DFT results

Calculations on the (11$\bar{2}$0) surface of rhombohedral LaYSeS (No. 160) (slab thickness = 8.0 Å) with PET-OMat-S (machine-learned potential) yield a surface energy of 0.85 J/m2.

Calculations on the (010) surface of monoclinic Ag$_{4}$Al$_{3}$ (No. 8) (slab thickness = 5.9 Å) with EAM (force field) yield a surface energy of 1.11 J/m2.

With r2SCAN+rVV10, we obtain for the (0001) surface of hexagonal cadmium monoxide (No. 194) (slab thickness = 7.1 Å) a surface energy of 0.78 J/m2. Experiment gives CdO (Fm-3m) a mean surface energy of 0.5 J/m² (rough surface enthalpy from heat of dissolution of powder, heat of solution calorimetry).

With DFT-r2SCAN, we obtain for the (10$\bar{1}$0) surface of hexagonal CaPtAl (No. 189) (slab thickness = 11.8 Å) a surface energy of 1.07 J/m2.

Calculations on the (110) surface of tetragonal Ru$_{4}$PdSi$_{5}$ (No. 123) (slab thickness = 6.2 Å) with optB88-vdW (remark: doubtful: it includes the strain energy of another functional's geometry) yield a surface energy of 1.40 J/m2.

Calculations on the (100) surface of tetragonal Cs$_{2}$MgCl$_{4}$ (No. 139) (slab thickness = 5.1 Å) with PET-MAD-S 1.6 (machine-learned potential) yield a surface energy of 0.20 J/m2.

With DFT-PBEsol, we obtain for the (100) surface of tetragonal MnPt$_{7}$Si$_{2}$ (No. 139) (slab thickness = 7.9 Å) (remark: not the ground state) a surface energy of 2.06 J/m2.

Calculations on the (010) surface of orthorhombic ZrNiGe (No. 62) (slab thickness = 5.8 Å) with DFT-PBEsol yield a surface energy of 2.35 J/m2.

With DFT-r2SCAN, we obtain for the (11$\bar{2}$0) surface of rhombohedral V$_{3}$Mo$_{2}$ (No. 166) (slab thickness = 8.5 Å) a surface energy of 2.86 J/m2.

Calculations on the (110) surface of tetragonal Zr$_{4}$Al (No. 87) (slab thickness = 9.9 Å) with vdW-DF3-opt1 (remark: doubtful: it includes the strain energy of another functional's geometry) yield a surface energy of 2.13 J/m2.

Calculations on the (100) surface of monoclinic In$_{3}$BiSe (No. 11) (slab thickness = 6.5 Å) with DFT-PBEsol yield a surface energy of 0.32 J/m2.

With DFT-HSE06, we obtain for the (101) surface of tetragonal Sc$_{4}$HfPd$_{5}$ (No. 123) (slab thickness = 12.8 Å) (remark: doubtful: it includes the strain energy of another functional's geometry) a surface energy of 1.69 J/m2.

Calculations on the (100) surface of tetragonal YGeS (No. 139) (slab thickness = 7.5 Å) with DFT-HSE06 (remark: doubtful: it includes the strain energy of another functional's geometry) yield a surface energy of 1.03 J/m2.

Calculations on the (100) surface of tetragonal NiAl$_{2}$ (No. 139) (slab thickness = 6.0 Å) with PET-MAD-S 1.6 (machine-learned potential) yield a surface energy of 1.69 J/m2.

Calculations on the (11$\bar{2}$0) surface of rhombohedral ScCrAs$_{2}$ (No. 166) (slab thickness = 3.8 Å) with LDA+SOC (remark: doubtful: it includes the strain energy of another functional's geometry) yield a surface energy of 1.39 J/m2.

With DFT-HSE06, we obtain for the (100) surface of tetragonal Sc$_{4}$CNO$_{2}$ (No. 139) (slab thickness = 11.2 Å) (remark: doubtful: it includes the strain energy of another functional's geometry) a surface energy of 1.13 J/m2.

Calculations on the (001) surface of orthorhombic CaRhSn$_{2}$ (No. 63) (slab thickness = 3.7 Å) with MACE-MPA-0 (machine-learned potential) yield a surface energy of 0.84 J/m2.

Calculations on the (10$\bar{1}$0) surface of hexagonal BaSr$_{2}$Ag$_{6}$ (No. 191) (slab thickness = 14.2 Å) with DFT-HSE06 (remark: doubtful: it includes the strain energy of another functional's geometry) yield a surface energy of 0.62 J/m2.

Calculations on the (100) surface of tetragonal thorium chloride (No. 88) (slab thickness = 6.4 Å) with r2SCAN+D4 (remark: doubtful: the cells may differ in a second way, such as a distortion that only some of them made, so their differences needn't come from the stated change) yield a surface energy of 0.20 J/m2.

With DFT (LDA), we obtain for the (100) surface of tetragonal BaMgPtGe$_{2}$ (No. 119) (slab thickness = 8.8 Å) (remark: doubtful: it includes the strain energy of another functional's geometry) a surface energy of 0.92 J/m2.

Calculations on the (10$\bar{1}$0) surface of hexagonal GdCd$_{3}$ (No. 194) (slab thickness = 11.4 Å) with HSEsol (remark: doubtful: it includes the strain energy of another functional's geometry) yield a surface energy of 1.08 J/m2.

With DFT-PBEsol, we obtain for the (001) surface of monoclinic Sr$_{2}$Ag (No. 12) (slab thickness = 15.0 Å) a surface energy of 0.50 J/m2.

Calculations on the (100) surface of tetragonal Cs$_{2}$MoOBr$_{5}$ (No. 107) (slab thickness = 7.5 Å) with DFT-PBEsol yield a surface energy of 0.08 J/m2.

Calculations on the (100) surface of ErGa (Cmcm) (4.3 Å film) with DFT-PBEsol yield a surface energy of 1.09 J/m2.

With DFT-r2SCAN, we obtain for the (110) surface of monoclinic Ta$_{4}$W$_{3}$Mo$_{4}$ (No. 12) (slab thickness = 13.3 Å) a surface energy of 3.22 J/m2.

Calculations on the (010) surface of monoclinic Ga$_{2}$AlBAs$_{4}$ (No. 8) (slab thickness = 7.7 Å) with DFT-HSE06 yield a surface energy of 0.63 J/m2.

With DFT-HSE06, we obtain for the (010) surface of orthorhombic ZrRhAs (No. 62) (slab thickness = 3.9 Å) (remark: doubtful: it includes the strain energy of another functional's geometry) a surface energy of 1.89 J/m2.

Calculations on the (10-10) surface plane of Fr2ThI6 (No. 164) (21.8 Å film) with HISS (remark: doubtful: it includes the strain energy of another functional's geometry) yield a surface energy of 0.06 J/m2.

Calculations on the (10$\bar{1}$0) surface of hexagonal MnCoGe (No. 189) (slab thickness = 5.3 Å) with DFT-PBEsol yield a surface energy of 2.26 J/m2.

Calculations on the (10$\bar{1}$0) surface of hexagonal Sc$_{3}$Pt$_{2}$Ag$_{3}$ (No. 189) (slab thickness = 18.8 Å) with SevenNet-l3i5 (machine-learned potential) yield a surface energy of 1.35 J/m2.

With PET-OMAD-S (machine-learned potential), we obtain for the (010) surface of monoclinic zinc molybdenum oxide (No. 14) (slab thickness = 10.2 Å) a surface energy of 0.26 J/m2.

With DFT-PBEsol, we obtain for the (11-20) surface of LuScO3 (P63/mmc) (5.3 Å film) a surface energy of 1.47 J/m2.